DFT results

LAK on r²SCAN geometries gives a Zn atom (neighbours O at 1.93, 1.94, 2.03 and 2.19 Å; nearest metal Ga at 2.87 Å; 2.46 Å from the defect) at an O vacancy (charge +1; the missing O was bonded to 1 In and 3 Zn; nearest metals In at 1.8 Å, Zn at 2.2 Å, Zn at 2.4 Å, Zn at 2.5 Å and Ga at 3.5 Å) in a-InGaZnO₄ (cooling rate 270 K/ps) (remark: a learned potential made the glass; it may ionize in a larger cell; this form is never the stable one in HSE06) a local s spin magnetization inside the PAW sphere of 0.004 electrons, a p-electron spin moment of the atom within its PAW sphere of 0.006 electrons and a d contribution to the atomic spin moment inside the PAW sphere of 0.011 electrons.